TaNi<sub>2</sub>Pt<sub>6</sub> (space group C2/m) was studied in DFT (r2SCAN), where its total magnetic moment per atom equals 0.00 μB/atom. Within r²SCAN+U+rVV10, Sr<sub>2</sub>PbMnBr<sub>8</sub> (space group P2/m) is found to have a total magnetic moment per atom of 0.00 μB/atom. Within DFT (r2SCAN), VFeRh<sub>2</sub> (space group I4/mmm) is found to have a total magnetic moment per atom of 0.00 μB/atom. Within DFT (r2SCAN), MnCu<sub>4</sub> (space group I4/m) is found to have a total magnetic moment per atom of 0.81 μB/atom.